{"compound": "amorphous-phase InGaZnO4", "system": "O atom (bonded to 1 In and 2 Ga at 1.89 to 2.08 Å), quenched sample no. 2, free of defects", "method": "r²SCAN", "remark": "such values missed their lab check; a learned potential made the glass", "quadrupole coupling C_Q of ¹⁷O [MHz]": 5.17, "field-gradient asymmetry η": 0.33}